Simulation summary

Calculations on AgAlTe<sub>2</sub> in P-4m2, #115 with DFT-LDA yield a θ<sub>D</sub>^el of 192.6 K. With DFT (PBEsol), we obtain for CsMg<sub>4</sub>SbBi<sub>2</sub> in P4/mmm, #123 a θ<sub>D</sub>^el of 179.8 K.